{"formula": "Pt3AgO", "sg": "P2_1/c, #14", "xc": "r²SCAN", "remark": "the magnetic order is undecided", "net magnetic moment μ [μB/atom]": 0.11}
{"formula": "Y3MgSn2", "sg": "P4/mmm, #123", "xc": "r²SCAN", "calculated energy gap [eV]": 0.00}
{"formula": "MnP", "sg": "P6_3/mmc, #194", "xc": "r²SCAN", "formation energy per atom [eV per atom]": -0.50, "experimental value": "MnP (phase not stated): formation enthalpy = -96.3 kJ/mol (298 K, relative to white phosphorus)"}
{"formula": "Na2MgMn2P2F2", "sg": "Cmce", "xc": "r2SCANh", "r²SCANh bandgap E_g [eV]": 1.63, "offset of the lowest direct bandgap above the fundamental bandgap with the r2SCANh hybrid functional [eV]": 0.00}
{"formula": "V2SiO6", "sg": "C2/m, #12", "xc": "r2SCAN+U", "cell volume per atom [Å³ per atom]": 11.7}
{"formula": "BaTcSiO5", "sg": "Pnnm, #58", "xc": "r²SCAN", "formation energy per atom [eV per atom]": -2.59}
{"formula": "CaFeN2", "sg": "I-42d, #122", "xc": "r²SCAN", "density [g/cm3]": 4.16, "energy relative to competing phases [meV per atom]": 118, "E_coh [eV per atom]": 4.63}
{"formula": "Cr2AlC MAX phase", "sg": "P6_3/mmc, #194", "xc": "GGA-PBEsol", "cell volume per atom [Å³ per atom]": 10.8}